the RPA on formation and cohesion (on r²SCAN's orbitals) predicts that CrP2 (C2/m) has a formation energy by the RPA of -0.41 eV per atom and a cohesive energy by the RPA of 3.85 eV per atom.
r²SCAN predicts that V3Nb2Ti3Li4O16 (No. 8) (remark: the magnetic order is undecided) has a magnetic moment of 0.0 μB per atom.